Calculated properties

Pt₂Al₃ intermetallic [P-3m1], (11-20) face, film 4.2 angstroms in thickness by r2SCAN (remark: doubtful) -> density of electronic states g(E) within roughly 0.2 eV on either side of the Fermi level 0.434 states/eV per atom
TiVFeCo [F-43m], (110) surface, 6.1 Å film by PBEsol -> density of electronic states g(E) within roughly 0.2 eV on either side of the Fermi level 0.856 states/eV per atom, spin polarisation near the Fermi level 8.25 %, largest atomic spin magnetic moment 0.553 μ_B
strontium nickel germanide SrNiGe₂ [R-3m], (11-20) face, film 4.0 angstroms in thickness by PBEsol -> density of electronic states g(E) within roughly 0.2 eV on either side of the Fermi level 0.806 states/eV per atom
Ru₂NiCu intermetallic [P4/mmm], (1 1 0) face, film 3.6 angstroms in thickness by vdW-DF3-opt2 (remark: doubtful) -> density of electronic states g(E) within roughly 0.2 eV on either side of the Fermi level 1.554 states/eV per atom